With r²SCAN, we obtain for ZnLiAsO4 (space group #82) a net magnetization of 0.0 Bohr magnetons per atom.

Calculations on RbBa2Pt8 (space group Cm) with r²SCAN yield a ΔHf of -0.6 eV per atom.

Calculations on Pt7Te13 (space group #143) with r2SCAN+rVV10 yield a mean atomic volume of 26 Å³/atom.

Calculations on Ni6Ge3Sb (space group C2) with r²SCAN yield a net magnetization of 0.0 Bohr magnetons per atom.

Calculations on Y7V8O24 (space group P1) with r²SCAN yield an elastic shear modulus of 93 GPa.

Calculations on Mn11ScGe11BO36 (space group P1) with HSE (remark: the magnetic order is undecided) yield a net magnetization of 0.1 Bohr magnetons per atom.

Calculations on Mo6AgTe6 (space group #12) with r2SCAN+rVV10 yield a net magnetization of 0.0 Bohr magnetons per atom.

Calculations on Zn2BeNa3P3 (space group #63) with r²SCAN yield a mean atomic volume of 19 Å³/atom.

With r²SCAN, we obtain for AuAsTeO6 (space group #5) a net magnetization of 0.0 Bohr magnetons per atom.

Calculations on GaCo15Zn7CaS32 (space group #160) with r²SCAN yield an incompressibility of 109 GPa.

Calculations on the neutral point defect V(S) in Mo6MgCaS8 (space group #1) (S-rich) with r2SCAN+rVV10 yield an E_f of 3.8 eV.

With r²SCAN, we obtain for Ta15Hf6Na6N28 (space group #147) an incompressibility of 182 GPa.

Calculations on ZnK2SiSe4 (space group #121) with r2SCAN+rVV10 yield a net magnetization of 0.0 Bohr magnetons per atom.

Calculations on Co8Ge7B (space group #6) with r²SCAN yield a calculated density of 8.16 g/cm^3, an energy above the convex hull of competing phases of 132 meV per atom, a cohesive energy of 4.43 eV per atom and an electronic DOS g(EF) of 0.41 per eV per atom.

With r2SCAN+rVV10, we obtain for Ge5Nb12SiTe24 (space group P-1) a ΔHf of -0.6 eV per atom.

Calculations on SnCuCoHf (space group #216) with r²SCAN yield a calculated density of 11.31 g/cm^3 and a cohesive energy of 4.77 eV per atom.